HLE17 gives Ir substituting for Si in alpha-cristobalite SiO2 (P41212) (1 in 8) a total magnetic moment per cell of 3 μ_B and a maximum local spin moment of 1.797 μ_B.
DFT-PBEsol gives N substituting for O (6-fold site) in orthorhombic La2CoO4 (Cmce, #64) (on 1 of 16 sublattice sites) (remark: doubtful) a total magnetic moment per cell of 7.065 μ_B.
DFT (LDA) gives a neutral Zr antisite on the vanadium site in VZrCN (R-3m, #166) (32-atom supercell, referenced to the pure elements) (remark: doubtful: it includes the strain energy of another functional's geometry) a formation energy of -2.05 eV.
hybrid DFT (HSE06) predicts that Zr substituting for Sc in ScRh2Pt (P4/mmm, #123) (on 1 of 8 sublattice sites) has a DOS within ~0.4 eV of E_F of 0.584 states/eV per atom.
SevenNet-0 (machine-learned potential) predicts that a (010) slab of TaNb2W2Mo (Amm2, #38) (9.0 Å slab) has a γ_surf of 2.69 J/m2.
DFT-PBEsol gives a neutral Se monovacancy (site 2 of 4) in zinc monoselenide (R3m, #160) (supercell size: 32 atoms) a calculated largest E_g near the Fermi energy of 1.197 eV and a calculated energy separation between the highest filled and lowest empty states of 1.197 eV. Experiment gives undoped ZnSe (sphalerite, F-43m) a band gap of 2.58 eV (at Γ).
DFT (r2SCAN) predicts that the (11-20) surface of Cs2Y2S3Te (P3m1) (8.3 Å film) has an electron affinity χ of 1.73 eV.
DFT (r2SCAN) predicts that Pb substituting for Na (site 2 of 2) in Na2CdTiO4 (I-4, #82) (25% Pb-doped) has an a-axis lattice constant of 5.228 angstrom, a lattice constant c of 9.285 angstrom, a mean dopant-site bond length (CN = 4) of 2.487 angstrom and a ΔV/V (per-atom volumes) of 5.904 %.